formula  symmetry  method  main component Vzz of the EFG tensor at Y [×10²¹ V/m²]  electric field gradient asymmetry η at the yttrium nucleus
YAl7N8 (yttrium aluminum nitride)  #8  r2SCAN meta-GGA  -3.58  0.14